Calculations on an I atom (in I3Ti; bonded to Ti, and to Al of the surface; one of 3 alike) of reacted TiI4 (split into I3Ti (on Al and O) and I (on Al)) on clean (0001) face of Al2O3 in the alpha phase (coverage 0.73 per nm²) with r2SCAN on r2SCAN+rVV10 geometries (remark: other products may be lower) yield a Bader charge of I (ground state) of -0.60 e.
Calculations on an I atom (bonded to Hf) of intact adsorbed HfI4 on Ru(0001), with a quarter layer of O in hcp hollows (2×2) (coverage 0.99 per nm²) with r2SCAN on r2SCAN+rVV10 geometries (remark: partly dissociated, with a bond stretched by over 18%; a bond of the surface opens) yield a Bader charge of I (ground state) of -0.54 e, a Bader charge of I (with the core hole, counting its charge) of 0.03 e and an adsorbate's gain of Bader electrons with the core hole (which overstates the charge transfer) of 0.81.